Computed values

[RPBE//r2SCAN+rVV10] Au(111) with 0.9×10¹⁴ Br/cm² on its terrace, etch step *Au + *Br → AuBr(g) (the Au is an adatom, and takes Br from the terrace), 1.16 nm² surface cell (remark: not checked against measurements): E_des(product) = 1.20 eV
[transition-state theory on r2SCAN+rVV10] a-SiO2 slab with 4.1 surface OH per nm², RuO4 adsorbed on a full inhibitor layer of benzotriazole (bound by benzotriazole + OH* → C6H4N3* + H2O; 2.1 per nm²), less one molecule per cell,, in-plane cell area 1.45 nm², pressure of the gas 10 Pa (remark: not checked against measurements; one patch of a glass that a learned potential made; the reference layer relaxed to a lower form; the slab has a lower form; with estimated vibrations): log10 of the equilibrium fractional coverage by the intact molecule at 250 °C, ignoring reactions = -7.5
[rev-vdW-DF2] molybdenum trifluoride (R-3c) (remark: not checked against measurements; has imaginary modes; open d shells are described poorly without a U): Gibbs free energy of formation at 200 °C from solid Mo and F2 gas at 1 bar (harmonic approximation) = -1.981 eV/atom, Gibbs free energy of formation at 300 °C from solid Mo and F2 gas at 1 bar (harmonic approximation) = -1.924 eV/atom, Gibbs free energy of formation at 400 °C from solid Mo and F2 gas at 1 bar (harmonic approximation) = -1.867 eV/atom
[harmonic transition-state theory on RPBE//rev-vdW-DF2] reaction Ru(chd)(CO)3* + O* → Ru(chd)(CO)2* + CO2* on Ru(0001) precovered with 5.0 O per nm², 1.59 nm² cell, chd: 1,3-cyclohexadiene (remark: the barrier may be too low, as DFT didn't follow the whole path; DFT didn't follow the whole path; may be too fast, as any rise to the separated fragments isn't counted): log10(k_f/s⁻¹) at 200 °C, per site at unit coverages = -3.7, log10(k_f/s⁻¹) at 300 °C, per site at unit coverages = -0.8, log10(k_f/s⁻¹) at 400 °C, per site at unit coverages = 1.3
[LAK + defect scattering theory] intermetallic ZrAl (Cmcm), Al interstitial (remark: not checked against measurements; another form has nearly the same energy): average residual resistivity per at.% over crystal directions, dilute limit = 26.8 μΩ cm per at.%
[DD-RSH-CAM] aluminum antimonide, Cl dopant on a Sb site (remark: a charge may not be stable; spin-orbit coupling matters here, and is left out): transition level ε(0/2-) measured from the VBM = 1.52 eV, transition level ε(0/2-) measured down from the CBM = 0.27 eV
[PBE0-D3(BJ)//ωB97X-D3(BJ)] gaseous MnO(OH)2⁺, triplet, cation of: dihydroxooxomanganese (remark: the singlet is spin-contaminated, so the true gap is probably about twice this; a ground state's spin is unsure): singlet–triplet electronic energy gap (E_S − E_T) = 0.42 eV
[LC-ωPBE-D3(BJ)/SMD//B3LYP-D4] aqueous cleavage of the Si-O bond of Si(OSiH3)2(CH3)-OSiH3 (a cluster model of a low-k organosilicate) by NH2OH (by its O), associative pathway, 3 additional explicit waters, etchant concentration 1 mol/L (remark: this method missed its lab check; the change with temperature is unreliable): log₁₀(k_TST/s⁻¹) per bond (80 °C, [etchant] = 1 M) = -3.2
[PBEsol ΔSCF on r2SCAN+rVV10 geometries] O-covered Mo(110) (0.50 ML, threefold sites, 2×1), C atom (bonded to 3 H and Si; one of 3 alike) of intact adsorbed SiHMe3, at a coverage of 0.89/nm² (remark: its lab check passed, but had no case like this; at best metastable, as a reacted form is lower; the hole is probably overscreened in this small cell): C 1s core-electron binding energy (CEBE) from E_F on a scale anchored to one measured line = 284.22 eV
[r2SCAN] amorphous Ga-Zn oxide (Ga:Zn = 1:1), O atom (of a hydroxyl; neighbours Ga at 1.85 Å (which has 4 O), Ga at 1.88 Å (4 O); H at 1.028 Å; 1.03 Å from the defect) at interstitial H (charge +1; as a hydroxyl; nearest metals Ga at 2.4 Å, Ga at 2.5 Å, Ga at 2.5 Å, Zn at 2.6 Å and Zn at 2.7 Å) (remark: such values missed their lab check; a learned potential made the glass): C_Q(¹⁷O) = 6.49 MHz, electric field gradient asymmetry parameter = 0.25
[r2SCAN-D4//ωB97X-D3(BJ)] gas-phase reaction HfCpCl3 + cyclo[OSiH2OSiH2] → Hf(OSiH2OSiH2(cyclo[CHCHCHCHCH]))Cl3, second reactant: a molecular model of a siloxane ring of two Si; surface modeled: silica (remark: not checked against measurements): enthalpic barrier at 298 K from infinitely separated reactants along the singlet reaction path = 54.7 kJ mol⁻¹
[PBEsol + Kubo-Greenwood] dimolybdenum nitride (I41/amd), random distribution of nitrogen vacancies, mean over directions with stationary atoms, defect-to-lattice-site ratio 6.2:100, or 19% of the nitrogen positions (remark: not checked against measurements; the perfect host distorts too; even the perfect host changes shape in PBEsol, so it may not keep this structure): ρ_0 = 68.0 μΩ·cm, residual resistivity per unit defect concentration = 11 μΩ cm per % of sites